DFT results

Sb2AsTe (R-3m, no. 166) / mTASK / density of states within about 0.4 eV of the Fermi energy: 0.475 states/eV per atom
Ru2CoNiAl4 (P4/mmm), P4/mmm order with 33% unlike pairs / DFT (PBEsol) / density of states within about 0.4 eV of the Fermi energy: 0.545 states/eV per atom / energy difference ΔE with respect to the P4/mmm arrangement having 100% dissimilar-atom pairs: 30.04 meV/atom
Cu4PbGeS4Se2 (Cm, no. 8) / DFT (PBEsol) / density of states within about 0.4 eV of the Fermi energy: 0.330 states/eV per atom
TiNbSi4 (C2/m), +3% biaxial strain in the (001) plane / DFT-LDA / density of states within about 0.4 eV of the Fermi energy: 0.458 states/eV per atom
NbNi3Ge2 (P63/mmc) / DFT (PBEsol) / density of states within about 0.4 eV of the Fermi energy: 0.649 states/eV per atom
Ti4CoAu8Al3 (P4/mmm, no. 123), at 8 GPa / DFT-LDA / density of states within about 0.4 eV of the Fermi energy: 0.925 states/eV per atom / spin polarisation of the electronic states near the Fermi level: -18.65 % / highest spin magnetic moment among all atomic sites: 1.467 μB
Zr4NO (Pmmm, no. 47) / MS-B86bl / density of states within about 0.4 eV of the Fermi energy: 0.476 states/eV per atom
Sc6Zn6In2Sn (C2/m) / r2SCAN meta-GGA / density of states within about 0.4 eV of the Fermi energy: 0.737 states/eV per atom
U2RuGa8 (P4/mmm, no. 123), ε_[001] = +2.4%, uniaxial / PBEsol+SOC (remark: not the ground state; doubtful) / density of states within about 0.4 eV of the Fermi energy: 1.173 states/eV per atom / highest spin magnetic moment among all atomic sites: 1.080 μB / magnitude of the largest atomic orbital magnetic moment: 1.248 μB
Zr2Ti2Fe2As3 (P1, no. 1) / HSE06 hybrid DFT / density of states within about 0.4 eV of the Fermi energy: 0.352 states/eV per atom
In6N3P2As (Pmm2, no. 25) / MS-PBEl / density of states within about 0.4 eV of the Fermi energy: 0.184 states/eV per atom
WTiCo8Al2 (P3m1, no. 156) / PBEsol+SOC / density of states within about 0.4 eV of the Fermi energy: 1.276 states/eV per atom / highest spin magnetic moment among all atomic sites: 0.745 μB / magnitude of the largest atomic orbital magnetic moment: 0.038 μB